DFT results

LAK run on CoGa₅Hf (#123), (001) plane strained biaxially by +1% finished: DOS within ~0.2 eV of EF = 0.333 states/eV per atom
RPBE run on HfSi₄Ti₂V (#25) finished: DOS within ~0.2 eV of EF = 0.546 states/eV per atom
PW91 run on cubic MoO₃Pb finished: DOS within ~0.2 eV of EF = 0.427 states/eV per atom
WC run on Ge₂TiW (#25), under uniaxial strain of -2.25% in the [001] direction finished: DOS within ~0.2 eV of EF = 0.436 states/eV per atom, mean Fermi velocity ⟨vF⟩ = 5.738 10⁵ m/s
GFN1-xTB (tight binding) run on B₅N₄P (#160), (0001) plane strained biaxially by -4.5% finished: DOS within ~0.2 eV of EF = 0.218 states/eV per atom, strain energy Es = 70.07 meV per atom, ⟨σ∥⟩ (tension positive) = -31.05 GPa
r²SCAN run on Ti2Pd3AlCl2 (I-4m2) finished: DOS within ~0.2 eV of EF = 0.519 states/eV per atom
PBE run on Ge₂LaRu₂ (#139), at 8 GPa finished: DOS within ~0.2 eV of EF = 0.457 states/eV per atom
r²SCAN run on HfZr (#187) finished: DOS within ~0.2 eV of EF = 0.751 states/eV per atom